First-principles data

Compound	Case	Functional	Remark	Result
isolated O⁰–W⁰ atom pair	for the lowest-energy unrestricted determinant found	scalar-relativistic Hartree-Fock	unlike r2SCAN's	net number of unpaired electrons at 0.7 Å 2; net number of unpaired electrons at 1 Å 2; net number of unpaired electrons at 1.1 Å 2; net number of unpaired electrons at 1.2 Å 2; net number of unpaired electrons at 1.3 Å 2; net number of unpaired electrons at 1.4 Å 2
isolated Mn⁰–Ba⁰ atom pair	for the lowest-energy unrestricted determinant found	scalar-relativistic r2SCAN	-	net number of unpaired electrons at 1.4 Å 1; net number of unpaired electrons at 1.5 Å 1; net number of unpaired electrons at 1.6 Å 1; net number of unpaired electrons at 1.8 Å 3
isolated Kr⁰–Pd⁰ atom pair	for the lowest-energy unrestricted determinant found	scalar-relativistic r2SCAN	-	net number of unpaired electrons at 1.5 Å 0.00; net number of unpaired electrons at 1.6 Å 0.00; net number of unpaired electrons at 1.8 Å 0.00; net number of unpaired electrons at 2 Å 0.00; net number of unpaired electrons at 2.2 Å 0.00; net number of unpaired electrons at 2.4 Å 0.00
isolated P⁰–Ru⁰ atom pair	for the lowest-energy unrestricted determinant found	scalar-relativistic ωB97M-V	unlike r2SCAN's	net number of unpaired electrons at 0.6 Å 1; net number of unpaired electrons at 0.7 Å 1; net number of unpaired electrons at 2 Å 1
isolated K⁰–Sb⁰ atom pair	for the lowest-energy unrestricted determinant found	scalar-relativistic CCSD(T)	unlike r2SCAN's	net number of unpaired electrons at 0.25 Å 2
isolated Se⁰–Te⁰ atom pair	for the lowest-energy unrestricted determinant found	scalar-relativistic ωB97M-V	unlike r2SCAN's	net number of unpaired electrons at 0.35 Å 2; net number of unpaired electrons at 0.4 Å 2; net number of unpaired electrons at 0.5 Å 2; net number of unpaired electrons at 0.6 Å 2
isolated Pd⁰–Lu⁰ atom pair	for the lowest-energy unrestricted determinant found	scalar-relativistic PBE0	unlike r2SCAN's	net number of unpaired electrons at 0.9 Å 1
isolated P⁰–Bi⁰ atom pair	for the lowest-energy unrestricted determinant found	scalar-relativistic r2SCAN	-	net number of unpaired electrons at 0.8 Å 0.00; net number of unpaired electrons at 0.9 Å 0.00; net number of unpaired electrons at 1 Å 0.00; net number of unpaired electrons at 1.1 Å 0.00; net number of unpaired electrons at 1.2 Å 0.00; net number of unpaired electrons at 1.3 Å 0.00
an isolated pair of neutral Te atoms	lowest electronic state found, spin-unrestricted	scalar-relativistic r2SCAN	-	net number of unpaired electrons at 0.35 Å 2; net number of unpaired electrons at 0.4 Å 2; net number of unpaired electrons at 0.45 Å 2; net number of unpaired electrons at 0.5 Å 2; net number of unpaired electrons at 0.6 Å 2; net number of unpaired electrons at 0.7 Å 4
isolated Zn⁰–Se⁰ atom pair	for the lowest-energy unrestricted determinant found	scalar-relativistic r2SCAN	-	net number of unpaired electrons at 0.6 Å 0.00; net number of unpaired electrons at 0.7 Å 2; net number of unpaired electrons at 0.8 Å 0.00; net number of unpaired electrons at 0.9 Å 0.00; net number of unpaired electrons at 1 Å 0.00; net number of unpaired electrons at 1.1 Å 0.00
an isolated pair of neutral Li and K atoms	lowest electronic state found, spin-unrestricted	scalar-relativistic r2SCAN	-	net number of unpaired electrons at 0.6 Å 2; net number of unpaired electrons at 0.7 Å 0.00; net number of unpaired electrons at 0.8 Å 0.00; net number of unpaired electrons at 0.9 Å 0.00; net number of unpaired electrons at 1 Å 0.00; net number of unpaired electrons at 1.1 Å 0.00
isolated Mo⁰–Ir⁰ atom pair	for the lowest-energy unrestricted determinant found	scalar-relativistic Hartree-Fock	unlike r2SCAN's	net number of unpaired electrons at 0.35 Å 3; net number of unpaired electrons at 0.4 Å 3; net number of unpaired electrons at 0.45 Å 5
isolated N⁰–Ca⁰ atom pair	for the lowest-energy unrestricted determinant found	scalar-relativistic MP2	unlike r2SCAN's	net number of unpaired electrons at 0.2 Å 1; net number of unpaired electrons at 0.25 Å 1
isolated Cu⁰–Ru⁰ atom pair	for the lowest-energy unrestricted determinant found	scalar-relativistic Hartree-Fock	unlike r2SCAN's	net number of unpaired electrons at 0.6 Å 3; net number of unpaired electrons at 0.7 Å 3; net number of unpaired electrons at 0.8 Å 3; net number of unpaired electrons at 0.9 Å 3; net number of unpaired electrons at 1 Å 3; net number of unpaired electrons at 1.1 Å 3
an isolated pair of neutral Co and Bi atoms	lowest electronic state found, spin-unrestricted	scalar-relativistic r2SCAN	-	net number of unpaired electrons at 1.4 Å 2; net number of unpaired electrons at 1.5 Å 4; net number of unpaired electrons at 1.6 Å 0.00; net number of unpaired electrons at 2.2 Å 4
an isolated pair of neutral O and Ne atoms	lowest electronic state found, spin-unrestricted	scalar-relativistic r2SCAN	-	net number of unpaired electrons at 0.7 Å 0.00; net number of unpaired electrons at 0.8 Å 0.00; net number of unpaired electrons at 0.9 Å 0.00; net number of unpaired electrons at 1 Å 0.00; net number of unpaired electrons at 1.1 Å 0.00; net number of unpaired electrons at 1.2 Å 0.00